DFT results

r²SCAN gives an O atom (bonded to 2 Ga and 2 Zn; 3.96 Å from the defect) at an O vacancy holding one H (charge -1; as H on metal; the missing O was bonded to 2 In, 1 Ga and 1 Zn; nearest metals In at 1.9 Å, Ga at 1.9 Å, Zn at 2.0 Å, In at 2.7 Å and Ga at 3.6 Å) in a-InGaZnO4 cooled at a rate of 270 × 10¹² K/s (remark: such values missed their lab check; a learned potential made the glass; it may ionize in a larger cell; metals trap two of the electrons, and in HSE06 such forms are almost never as stable as charge +1) a ¹⁷O quadrupole coupling constant (C_Q) of 2.81 MHz and an asymmetry η_Q of the quadrupole coupling tensor of 0.61.